Computed values

Compound, Space group, Functional, Remark, Energy relative to the composition-weighted average of Pb₂Sn₄TeSSe₄ and Hg₂Sn₄TeSSe₄ in their Cmmm forms [meV/atom]
HgPbSSe₄Sn₄Te, Cmmm, DFT-LDA, doubtful: it includes the strain energy of another functional's geometry, 1.282